First-principles data

N4Si3, recoiling N atom, β-Si3N4, PKA on a threefold axis and bonded to 3 Si, 182-atom supercell, 0 K, recoil direction ~3° from [-1010], 50° from the direction to a bonded neighbor, impact parameter 1.3 Å with the Si atom 1.1 Å ahead by r2SCAN molecular dynamics (remark: not checked against measurements) -> energy stored in the relaxed damage (after a recoil of 18.8 eV) 6.24 eV
N2OSi2, recoiling Si atom, sinoite-type lattice with c < b < a, bonded to 3 N, 1 O, 200-atom cell at 0 K, recoil roughly 3° from anti-parallel to one bond, 68° from a bond to a neighbour, 81° from c, its line 1.6 Å off the N atom 0.7 Å ahead, one trajectory, recoil energy 42.8 eV by PBEsol on r2SCAN geometries (remark: not checked against measurements) -> energy stored in the relaxed damage 19.63 eV
hexagonal GaN (P63mc), recoiling N atom, wurtzite, PKA bonded to 4 Ga, 192-atom supercell at 0 K, launched toward a bonded neighbor about 3° off that bond axis, 3° from the direction to a bonded neighbor, 71° from the c axis, impact parameter 0.1 Å with the Ga atom 1.9 Å ahead by r2SCAN molecular dynamics (remark: not checked against measurements) -> energy stored in the relaxed damage (after a recoil of 29.7 eV) 8.17 eV
InGaZnO4, recoiling O atom, layered, Ga/Zn-ordered structure, axes b < a < c, bonded to 1 Ga and 3 In, 182-atom cell at 0 K, kicked about 3° off [-100], 28° from pointing at a bonded neighbour, on a line that passes 1.1 Å from the In atom 2.0 Å ahead by r2SCAN molecular dynamics (remark: not checked against measurements; may depend on the k-points and the cell's size) -> energy stored in the relaxed damage (after a recoil of 22.6 eV) 5.72 eV, energy stored in the relaxed damage (after a recoil of 24.8 eV) 5.72 eV
Sb2Te3, recoiling Te atom, tetradymite structure, bonded to 3 Sb, 140-atom cell at 0 K, at r2SCAN+rVV10's lattice, kicked along [0.93 -1 0.07 0.06], 19° from pointing at a bonded neighbour, on a line that passes 1.0 Å from the Sb atom 2.8 Å ahead, one trajectory after a recoil of 18.8 eV by PBEsol on r2SCAN geometries (remark: not checked against measurements) -> energy stored in the relaxed damage 2.86 eV
MoS2, recoiling S atom, 2H, PKA with 3 Mo neighbours, 150 atoms, T = 0 K, r2SCAN+rVV10 lattice, ≈3° from one bond vector, heading into that neighbour, 3° from the closest bond vector, θc = 47°, passing 0.1 Å from the Mo atom 2.4 Å ahead by r2SCAN molecular dynamics (remark: not checked against measurements) -> energy stored in the relaxed damage (after a recoil of 24.8 eV) 6.05 eV
SiO2, recoiling O atom, α-quartz structure, bonded to 2 Si, 180-atom cell at 0 K, kicked about 3° off the line of one of its bonds, towards that neighbour, 3° from pointing at a bonded neighbour, 71° from the c axis, on a line that passes 0.1 Å from the Si atom 1.6 Å ahead, one trajectory after a recoil of 51.4 eV by r2SCAN (remark: not checked against measurements) -> energy stored in the relaxed damage 18.82 eV
GaP (F-43m), recoiling Ga atom, bonded to 4 P, 144-atom cell at 0 K, kicked about 3° off [111], 3° from pointing at a bonded neighbour, on a line that passes 0.1 Å from the P atom 2.4 Å ahead, one trajectory after a recoil of 14.3 eV by HSE06 on r2SCAN geometries (remark: not checked against measurements) -> energy stored in the relaxed damage 7.21 eV
S2W, recoiling W atom, 2H, struck atom bonded to 6 S, 150-atom supercell, T = 0 K, r2SCAN+rVV10 lattice, kick direction near 3° off [10-10], 65° from pointing at a bonded neighbour, straight-line path 1.4 Å from the W atom 2.8 Å in front, one run after a 35.7 eV kick by r2SCAN (remark: not checked against measurements) -> energy stored in the relaxed damage 10.08 eV